DFT results

| compound | symmetry | case | theory | remark | typical spacing from one nitrogen atom to the closest other nitrogen atom [angstrom] | typical nearest-neighbor distance from N to Mo [angstrom] | typical spacing from one molybdenum atom to the closest other molybdenum atom [angstrom] |
|---|---|---|---|---|---|---|---|
| dimolybdenum nitride | I4_1/amd | randomly located nitrogen vacancy defects (V_N), 36% of N sites, equivalent to 12.0 per 100 total lattice sites | DFT (PBEsol) | the perfect host distorts too; even the perfect host changes shape in PBEsol, so it may not keep this structure; a cell changed shape, which a film might not allow | 2.81 | 2.07 | 2.69 |